Pt6Ga8Si (R-3) | PET-MAD-S 1.6 (machine-learned potential) | Hill shear modulus: 42.97 GPa | Hill-averaged Young's modulus: 117.2 GPa | second-order elastic constant C$_{11}$: 199.4 GPa | second-order elastic constant C$_{12}$: 109.9 GPa | second-order elastic constant C$_{13}$: 120.6 GPa | second-order elastic constant C$_{33}$: 182.5 GPa
rhombohedral hafnium(IV) sulfide (R$\bar{3}$m), nanosheet, 3L | DFT-LDA | calculated band gap: 0.73 eV; vs expt.: bulk HfS2 (P-3m1): band gap 1.96 eV
monoclinic SbTe$_{5}$ (P2/m) | MS-B86bl | density of states within about 0.4 eV of the Fermi energy: 0.438 states/eV per atom
monoclinic titanium platinum palladium silicide (TiPt$_{4}$Pd$_{3}$Si$_{8}$) (Pm), substitutional Ru on the Pt site ($\mathrm{Ru_{Pt}}$) (site 3 of 4), sublattice concentration 1/8 | PET-OMat-S (machine-learned potential) | substitution energy: 0.12 eV
tetragonal intermetallic TiIr$_{2}$Ga(100) surface (I4/mmm), 8.1 Å slab | r2SCAN meta-GGA | mean NN distance: 2.589 Å | film thickness (nucleus to nucleus): 6.830 Å | minimum atomic pair distance r$_{min}$: 2.509 Å
cubic intermetallic MoAl(110) surface (Fd$\bar{3}$m), 6.5 Å slab | r2SCAN meta-GGA | density of states within about 0.2 eV of the Fermi energy: 0.656 states/eV per atom
triclinic TlSbSe$_{2}$ (P1), neutral Sb-on-Tl antisite ($\mathrm{Sb_{Tl}}$) (site 1 of 2), cell size N$_{atoms}$ = 32 | DFT (PBEsol) | calculated E$_{gap}$ (HOMO-LUMO): 0.000 eV
YLuSc2O6 (R3), neutral Y interstitial, 40-atom cell | r2SCAN meta-GGA | greatest distance moved by any host atom: 0.589 Å